Calculated properties

## amorphous InGaZnO4 (a-InGaZnO4), In atom (bonded to 5 O; to 4 O without the defect; 2.91 Å from the defect) at an O vacancy holding two H (charge 0; as two H on metals; the missing O was bonded to 2 In and 1 Ga; nearest metals In at 2.0 Å, Ga at 2.0 Å, In at 2.9 Å, Ga at 3.6 Å and Ga at 3.9 Å)
HSE06 on r²SCAN geometries results
remark: such values missed their lab check, which had only other elements; a learned potential made the glass; includes a lasting rearrangement of the glass
quadrupole coupling constant C_Q of ¹¹⁵In: 284 MHz